| formula | space group | system | functional | remark | result |
|---|---|---|---|---|---|
| N occupying the oxygen site in amorphous 1:4:1 In-Ga-Zn oxide | - | at an O site with original Ga–O bond lengths of 1.85, 1.91 and 2.01 Å | HSE06 hybrid DFT | a learned potential made the glass; not checked against measurements, and a related check on crystals missed; a single hole may be bound too weakly; one site in one model | defect correlation energy U_eff -0.60 eV |
| gaseous MoCl2(OMe)⁺ | - | cation of: dichloro(methoxo)molybdenum | ωB97M-V//ωB97X-D3(BJ) | - | multiplicity of the electronic ground state 3 |
| Ti at the Σ11 (113)[1-10] symmetric tilt grain boundary in fcc Ir | - | substituting for Ir, 1.17 solute atoms per nm² | PBEsol with spin–orbit coupling + Landauer transport | the same calculation in r2SCAN missed its lab check on pure metals' clean boundaries; the solute hardly binds there; the solute's site lies off the boundary plane; may not be converged | solute-induced increase in specific grain boundary resistance 0.086 fΩ m²; ASR (area-specific resistance) 0.415 fΩ m²; mean electron reflectivity 44.6 %; areal Landauer conductance 1.075 ×10¹⁵ S/m² |
| amorphous InGaZnO4 | - | O atom (neighbours Zn at 2.09 Å (which has 5 O), Ga at 2.11 Å (5 O), In at 2.14 Å (5 O), In at 2.18 Å (5 O)), defect-free, quenched sample 2, 1 eV broadening, energy scale calibrated to ZnO's measured peak | LAK with a full core hole on r²SCAN geometries | such values missed their lab check; a learned potential made the glass | energy of the 5th of 5 peaks in the oxygen K-edge X-ray absorption spectrum 544.1 eV |
| amorphous SiO<sub>2</sub> surface bearing 4.1 OH groups per nm² | - | Mo(CO)6 adsorbed on a full inhibitor layer of butyltrihydroxysilane (bound by Si(nBu)(OH)3 + H* → SiC4H11O2* + H2O; 2.8 per nm²), 1.45 nm² surface unit cell | rev-vdW-DF2//r²SCAN+rVV10 | not checked against measurements; one patch of a glass that a learned potential made; the slab has a lower form | energy change on adsorption of the intact molecule (negative if bound) -0.58 eV |
| Rh | Fm-3m, #225 | 1/2[1-10](111) slip | RPBE on r²SCAN geometries | not checked against measurements | unstable stacking-fault energy, also relaxed sideways 433 mJ/m² |
| Ge-O bond-breaking step for Ge (cluster model GeH<sub>2</sub>(GeH<sub>3</sub>)-OH) reacting with H<sub>3</sub>PO<sub>4</sub> in water | - | plus 3 explicit H2O, etchant conc. 1 M, proceeding associatively | ωB97M-V/SMD//B3LYP-D4 | this method missed its lab check | relative Gibbs energy of the pre-reactive complex (25 °C, separated reactants as zero) 19.3 kJ/mol; ΔG at 25 °C from the separated reactants to the first transition state (Ge–O bond formation with hydrogen transfer) 47.7 kJ/mol; G(adduct intermediate) − G(separated reactants) at 25 °C 9.3 kJ/mol; relative free energy of the product complex (PC) at 25 °C, with the sum of the isolated reactants set to zero -0.7 kJ/mol |
| monoclinic HfO<sub>2</sub> | - | pair made of substitutional lanthanum on the hafnium site and a hydrogen interstitial defect, charge -1, spin 1/2, about C1 symmetry, nucleus: O with 4 Hf at 2.09 to 2.38 Å, 2.18 Å from the atom with the most spin | DD-PBE0 on HSE06 geometries | this charge is never the stable one | isotropic ¹⁷O hyperfine constant A<sub>iso</sub> -0.28 MHz; anisotropic ¹⁷O hyperfine coupling constant b (A∥ = a + 2b) -5.98 MHz; ¹⁷O C<sub>Q</sub> 0.95 MHz; spin density integrated over the atom's Voronoi cell 0.077 electrons |
| amorphous In-Ga-Zn oxide (In:Ga:Zn = 2:1:1) | - | metal with the most spin at an O vacancy (charge +1) | r2SCAN meta-GGA | not checked against measurements; a learned potential made the glass; this method's Ga and In couplings were 30 to 70% too small in two measured radicals; the isotropic part lacks core polarization; such forms are almost never the stable ones; most sites may ionize in a larger cell | isotropic ¹¹⁵In hyperfine coupling (mean over 17 sites where that is In) 2411 MHz; minimum ¹¹⁵In a<sub>iso</sub> across the 17 sites where that metal is indium 1290 MHz; Fermi-contact term of the ¹¹⁵In hyperfine interaction (highest value among 17 sites where that atom is In) 4032 MHz; scatter (1σ) of the isotropic ¹¹⁵In hyperfine coupling (over 17 sites where that is In) 946 MHz; isotropic ¹¹⁵In hyperfine coupling (mean over the 10 sites where it's bonded to 4 O) 2750 MHz; isotropic ¹¹⁵In hyperfine coupling (mean over the 7 sites where it's bonded to 5 O) 1927 MHz |
| amorphous InGaZnO_x (In/Ga/Zn molar ratio 1/1/4) | - | O atom (of those within 4 Å) whose 1s level changes most at an O vacancy holding one H (charge -1; with two electrons trapped on metals) | HSE06 on r²SCAN geometries | such values missed their lab check; a learned potential made the glass; most sites may ionize in a larger cell; some sites include a lasting rearrangement of the glass; most sites are probably less stable than at charge +1 | ¹⁷O NMR quadrupolar coupling magnitude abs(C_Q), averaged over 12 sites 3.13 MHz; smallest absolute ¹⁷O quadrupole coupling constant C_Q among 12 sites 1.09 MHz; maximum magnitude of the ¹⁷O quadrupolar coupling constant C_Q over 12 sites 5.32 MHz; 1σ dispersion in the magnitude of C_Q (e²qQ/h) for ¹⁷O over 12 sites 1.16 MHz |
| MoP | P-6m2, #187 | free-standing [2-1-10] NW (diameter 1.21 nm), 26 atoms per unit cell, composition Mo<sub>13</sub>P<sub>13</sub> | r2SCAN meta-GGA | magnetic here, unlike the bulk, perhaps spuriously; functionals differ widely on its moments | electronic density of states at the Fermi energy, N(E<sub>F</sub>) 0.533 states/(eV atom) |
| zinc blende Ge<sub>0.5</sub>Si<sub>0.5</sub> | - | substitutional potassium on the silicon site | r²SCAN with HSE06 band edges | not converged with the cell's size | (1+/0) defect level above the top of the valence band 0.40 eV; (1+/0) defect level below the bottom of the conduction band 0.69 eV; (0/1−) defect level above the top of the valence band 0.76 eV; (0/1−) defect level below the bottom of the conduction band 0.34 eV |
| HfSiO<sub>4</sub> | I4<sub>1</sub>/amd, #141 | pair made of substitutional phosphorus on the silicon site and a hydrogen interstitial defect, minimum-energy configuration at every charge state | DD-r²SCAN | not checked against measurements | lowest principal elastic dipole moment at charge 0 (positive sign: defect expands the lattice) -4.2 eV; intermediate principal elastic dipole component, charge 0 (sign convention: positive = expansive) 0.6 eV; P<sub>1</sub> in the 0 charge state (elastic dipole principal values ordered P<sub>1</sub> ≥ P<sub>2</sub> ≥ P<sub>3</sub>, positive for dilatation of the crystal) 3.9 eV |
| the reaction Ti(NH3)* → Ti* + NH3* on N/Ti-terminated TiN(100) | - | - | rev-vdW-DF2 | - | stretched Ti-N bond length in the TS geometry (bond breaking) 2.80 Å; modulus of the imaginary harmonic frequency of the transition structure on a rigid slab 79 cm-1; total net Bader charge of the adsorbed species in the TS geometry 0.39 e; ΔZPE‡ (forward) -0.02 eV |
| InMe3 adsorbed on a free monolayer of MoS2 | - | coverage 0.72 per nm², intact | r²SCAN+rVV10 | - | total Bader charge summed over the adsorbate atoms, net of nuclear charge -0.01 e; change in vacuum level on adsorption 0.14 eV |
| hydrogenated amorphous silicon carbonitride (SiCN:H) with 21% H (modelled as Si46N32C26H28) | - | reaction Si-H + H2O → Si-OH + H2 of one molecule with one Si-H bond, at one 1.49 Å bond picked for a low transition state, with the attacked Si bonded to 1 H, 1 N and 2 C, and the leaving H to 1 Si | r²SCAN+rVV10 | this method missed its lab check on reaction energies; the glass is a bond-switching model; this glass's gap and easiest reactions may be those of defects | reaction free energy ΔG (T = 25 °C, p = 1 bar for each gas, byproduct desorbed into the gas) -1.07 eV; reaction free energy ΔG (T = 400 °C, p = 1 bar for each gas, byproduct desorbed into the gas) -0.96 eV; reaction free energy ΔG (T = 900 °C, p = 1 bar for each gas, byproduct desorbed into the gas) -0.86 eV |
| amorphous InGaZnO_x (In/Ga/Zn molar ratio 4/1/1) | - | Ga atom (bonded to 6 O; 2.44 Å from the defect) at interstitial H (charge +1; as a hydroxyl; nearest metals Ga at 2.4 Å, In at 2.6 Å, In at 2.6 Å, In at 2.9 Å and Ga at 3.2 Å) | LAK on r²SCAN geometries | such values missed their lab check; a learned potential made the glass | ⁷¹Ga QCC (C_Q) 5.0 MHz |
| Ge(100)-(2×1)-H with singly H-terminated dimer atoms | - | reaction Ge-H* + SiMe3(NMe2) → Ge-SiMe3* + HNMe2 (ligand exchange on a hydrogen-ended surface), surface cell area 1.28 nm² | r²SCAN+rVV10 | not checked against measurements | energy barrier measured from the adsorbed state 0.82 eV; E<sub>TS</sub> − E(separated reactants) 0.37 eV; reverse activation energy from the adsorbed products 0.77 eV; overall activation energy, largest rise from any state to a later one, with desorption included 0.82 eV |
| antipolar orthorhombic (Pbca) HfO<sub>2</sub> doped with 6.25 cat.% Al, charge-compensated by oxygen vacancies on 1.56% of the O sites | - | epitaxially strained to the (001) plane of the polar phase at +3% biaxial strain, in its own lowest-energy orientation, single Hf<sub>30</sub>Al<sub>2</sub>O<sub>63</sub> SQS | DFT (PBEsol) | not checked against measurements | excess energy over the monoclinic thin film 116.0 meV per formula unit |
| polar orthorhombic (Pca21) Hf0.5Zr0.5O2 | - | (101) film at -1% biaxial strain, one quasi-random Hf16Zr16O64 cell | r²SCAN+rVV10 | - | mass density 8.368 g/cm3; effective polar-mode frequency 318 cm-1 |
| amorphous Ga<sub>2</sub>O<sub>3</sub> (a-Ga<sub>2</sub>O<sub>3</sub>) | - | O atom (bonded to 3 Ga; 1.56 Å from the defect) at an O vacancy holding two H (charge +2; as one H on metal and a hydroxyl; the missing O was bonded to 4 Ga; nearest metals Ga at 1.8 Å, Ga at 2.1 Å, Ga at 2.2 Å, Ga at 2.4 Å and Ga at 3.3 Å) | HSE06 on r²SCAN geometries | such values missed their lab check; a learned potential made the glass | ¹⁷O C_Q 4.51 MHz |
| amorphous InGaZnO_x (In/Ga/Zn molar ratio 3/1/2) | - | Zn atom (bonded to 4 O; 3.08 Å from the defect) at an O vacancy holding two H (charge +2; as one H on metal and a hydroxyl; the missing O was bonded to 1 In, 1 Ga and 2 Zn; nearest metals Zn at 1.7 Å, Ga at 2.0 Å, Zn at 2.1 Å, In at 3.0 Å and Ga at 3.4 Å) | LAK on r²SCAN geometries | such values missed their lab check; a learned potential made the glass; includes a lasting rearrangement of the glass | C_Q (e²qQ/h) of ⁶⁷Zn 25.4 MHz |
| bond-breaking step that turns adsorbed CH<sub>3</sub>OH into adsorbed CH<sub>2</sub>OH plus hydrogen adatom on Al/Sc-terminated Al<sub>3</sub>Sc(111) | - | - | harmonic transition-state theory on r²SCAN+rVV10//rev-vdW-DF2 | the same calculation in rev-vdW-DF2 missed its lab check on barriers | log10 of the forward rate coefficient in s⁻¹ at 200 °C -2.8; log10 of the forward rate coefficient in s⁻¹ at 300 °C -0.2; log10 of the forward rate coefficient in s⁻¹ at 400 °C 1.7; log10 of the site-normalized backward rate constant in s⁻¹ at unit coverages, 300 °C 0.6; log10 of the fraction of gas-phase collisions with the surface that lead to reaction at 300 °C -7.7 |
| amorphous InGaZnO_x (In/Ga/Zn molar ratio 1/2/1) | - | Ga atom (bonded to 4 O; to 5 O without the defect; 2.12 Å from the defect) at an O vacancy (charge +2; the missing O was bonded to 3 Ga; nearest metals Ga at 2.0 Å, Ga at 2.1 Å, Ga at 2.2 Å, Zn at 2.7 Å and Zn at 3.1 Å) | LAK on r²SCAN geometries | such values missed their lab check; a learned potential made the glass; the sign means little, as η is near 1 | ⁷¹Ga QCC (C_Q) 18.6 MHz |
| lone copper atom on a free-standing one-layer 1H-MoTe<sub>2</sub> membrane with one vacant Te column (two Te atoms missing) | - | at the saddle point for penetration through the sheet | r²SCAN+rVV10 | - | energy penalty for distorting the sheet 2.24 eV |
| S at the coincidence interface of Cu(111) with N-terminated wurtzite AlN(000-1) | - | most stable interstitial site, one solute atom per 0.72 nm², matched at 13:9 surface cells, rotated by 13.9°, AlN strained by -2.2% and -2.2% | r2SCAN meta-GGA | not checked against measurements; an idealized interface, with no sites tried inside the AlN | E<sub>seg</sub> relative to a substitutional site in bulk Cu (negative if bound) -0.68 eV |
| amorphous InGaZnO_x (In/Ga/Zn molar ratio 1/1/2) | - | Zn atom (bonded to 4 O; to 5 O without the defect; 2.04 Å from the defect) at an O vacancy (charge +2; the missing O was bonded to 1 In and 3 Zn; nearest metals Zn at 2.0 Å, Zn at 2.0 Å, Zn at 2.3 Å, In at 2.4 Å and In at 3.3 Å) | r2SCAN meta-GGA | such values missed their lab check; a learned potential made the glass; includes a lasting rearrangement of the glass | C_Q (e²qQ/h) of ⁶⁷Zn 30.4 MHz; EFG asymmetry parameter η 0.66 |
| missing oxygen atom in amorphous In-Ga-Zn oxide with In, Ga and Zn in the atomic ratio 3:1:1 | - | O environment 3In + 1Ga, 3-site mean, E<sub>F</sub> at the conduction band edge, with respect to ½O<sub>2</sub> | HSE06 hybrid DFT | a learned potential made the glass; not checked against measurements; some of its traps are shallow in r2SCAN, and may ionise in a larger cell | E<sub>f</sub> (q = 0) 3.72 eV |
| gas-phase reaction SiCl2(OiPr)2 → SiCl2(OiPr) + OiPr | - | - | ωB97M(2)//PBE0-D3(BJ) | not checked against measurements | BDE_298 513.9 kJ/mol |
| Mo | Im-3m, #229 | (112)[11-1] shear loading, all other σ<sub>ij</sub> = 0 | r2SCAN meta-GGA | not checked against measurements; approximate; only a few wavevectors were tested | true stress at the onset of the first instability (soft phonon mode) 20.6 GPa; engineering shear strain γ at first instability 27.7 % |
| the reaction HiPr-amd* → iPr-amd* + H* on Co/Si-terminated CoSi2(110) | - | HiPr-amd: N,N'-diisopropylacetamidine, iPr-amd: N,N'-diisopropylacetamidinate | optB88-vdW//rev-vdW-DF2 | not checked against measurements | ΔE of reaction with adsorbates at infinite separation -0.15 eV |
| Ga-Zn-O in the amorphous phase (Ga:Zn at. ratio 5:1) | - | O atom (bonded to 3 Ga; 3.53 Å from the defect) at interstitial H (charge -1; as a hydroxyl; nearest metals Ga at 2.3 Å, Zn at 2.8 Å, Ga at 3.0 Å, Ga at 3.1 Å and Ga at 3.1 Å) | r2SCAN meta-GGA | not checked against measurements; a learned potential made the glass; metals trap two of the electrons, and in HSE06 such forms are almost never as stable as charge +1; without the cell's charged background, about 0.2 eV higher per unit of positive charge; with the core hole its sign may differ | ΔE<sub>B</sub>(O 1s, initial state) with respect to the pristine-film O average -0.23 eV; initial-state O 1s core-level shift (CLS) from the same atom's binding energy in the pristine structure 0.03 eV |